{"compound": "PdGeF6", "space_group": "R-3m, No. 166", "method": "DFT (PBEsol)", "formation enthalpy [eV per atom]": -1.48}
{"compound": "Sn4AsI5", "space_group": "C2/m, No. 12", "method": "DFT (LDA)", "V/N [Å^3/atom]": 34.9}
{"compound": "WTaSe3Te", "space_group": "Pm, No. 6", "method": "r2SCAN+D3(BJ)", "density of states within about 0.4 eV of the Fermi energy [states/eV per atom]": 0.397}
{"compound": "OsGa2", "space_group": "I4/mmm", "system": "on the lattice of OsAl2", "method": "hybrid DFT (HSE06)", "calculated energy band gap [eV]": 0.51}
{"compound": "WNbTa4", "space_group": "C2/m, No. 12", "system": "(010) plane strained biaxially by +0.8%", "method": "PET-OMAD-S (machine-learned potential)", "strain energy Es [meV per atom]": 1.179, "average in-plane stress (tensile positive) [GPa]": 1.410}
{"compound": "Ga5PtZr3", "space_group": "P-62m, No. 189", "method": "PET-OMat-S (machine-learned potential)", "stiffness matrix element C44 [GPa]": 74.99, "Hill-averaged Poisson ratio": 0.332, "longitudinal wave speed cL in a polycrystal [km/s]": 4.499, "transverse acoustic velocity vT in polycrystalline form [km/s]": 2.255, "θD^el [K]": 288.1}
{"compound": "Zn2CdCaTe4", "space_group": "R3m, No. 160", "method": "hybrid DFT (HSE06)", "calculated Eg (direct) [eV]": 1.675}
{"compound": "V2MoRu", "space_group": "Fm-3m", "method": "DFT (r2SCAN)", "density [g/cm^3]": 8.989, "mean NN distance [Å]": 2.617, "unit-cell parameter a [Å]": 6.045, "mean V-site bond distance (CN = 8) [Å]": 2.617}
{"compound": "AlGaNbTi", "space_group": "Pmmm, No. 47", "system": "(100) plane strained biaxially by +2%", "method": "hybrid DFT (HSE06)", "Fermi velocity averaged over the Fermi surface [10⁵ m/s]": 6.119, "strain energy Es [meV per atom]": 4.420, "average in-plane stress (tensile positive) [GPa]": 1.981}
{"compound": "Zn4HgCdSe2Te4", "space_group": "C2, No. 5", "method": "DFT (LDA)", "remark": "doubtful: the gap is so narrow that the bands may be inverted", "electron band mass [m0]": 0.04}
{"compound": "Ga2La2O2Se3S", "space_group": "Pmc21, No. 26", "method": "DFT (r2SCAN)", "calculated Eg (direct) [eV]": 2.079}
{"compound": "lead titanate", "space_group": "P21/m, No. 11", "system": "(100) plane strained biaxially by +1.5%", "measured": "unstrained PbTiO3 (tetragonal perovskite, P4mm): static permittivity = 200 (298 K)", "method": "DFT (r2SCAN)", "static relative permittivity": 26.8}
{"compound": "Ga3BN2P2", "space_group": "P-4m2, No. 115", "method": "hybrid DFT (HSE06)", "calculated energy band gap [eV]": 1.09}
{"compound": "NbTiSi4", "space_group": "P-1, No. 2", "method": "LAK", "calculated energy band gap [eV]": 0.00}
{"compound": "AuTa", "space_group": "Pmmn, No. 59", "method": "MACE-MPA-0 (machine-learned potential)", "remark": "doubtful: it relaxed to a cell whose proportions differ from the given one's by over 8%", "V/N [Å^3/atom]": 17.6}
{"compound": "HgMn3Te4", "space_group": "Pm, No. 6", "method": "DFT (PBEsol)", "remark": "not the ground state; without LO-TO splitting", "highest phonon wavenumber at q = 0 (without LO–TO splitting) [cm⁻¹]": 193}
{"compound": "AgLaMg2", "space_group": "F-43m, No. 216", "method": "DFT (PBEsol)", "remark": "without LO-TO splitting", "highest phonon wavenumber at q = 0 (without LO–TO splitting) [cm⁻¹]": 223}
{"compound": "RbNaTe", "space_group": "P4/nmm", "method": "DFT (PBEsol)", "V/N [Å^3/atom]": 36.5}
{"compound": "MgZnS2", "space_group": "Pna21", "system": "+0.5% biaxial strain in the (001) plane", "method": "HISS", "calculated energy band gap [eV]": 4.53}
{"compound": "InYCu", "space_group": "P63/mmc, No. 194", "method": "DFT (r2SCAN)", "lowest ω_opt(Γ) (< 0 if imaginary) [cm⁻¹]": 28.92}
{"compound": "ZnTiZr", "space_group": "I4mm, No. 107", "system": "at the lattice parameters of ZrTiAg", "method": "DFT (PBEsol)", "density of states within about 0.2 eV of the Fermi energy [states/eV per atom]": 1.299, "Fermi velocity averaged over the Fermi surface [10⁵ m/s]": 2.347}
{"compound": "Sn2Sr3O7", "space_group": "Cmmm, No. 65", "method": "DD-r2SCANH", "calculated energy band gap [eV]": 4.91}
{"compound": "NH4At", "space_group": "Imm2, No. 44", "system": "(001) plane strained biaxially by +1%", "method": "N12", "calculated Eg (direct) [eV]": 3.035}
{"compound": "PdFeOTe", "space_group": "P4/nmm", "system": "-1.5% uniaxial strain along [110], other dimensions held", "method": "MACE-MPA-0 (machine-learned potential)", "remark": "doubtful: this method may have relaxed the cell to another structure than the given one", "lowest ω_opt(Γ) (< 0 if imaginary) [cm⁻¹]": 34.74}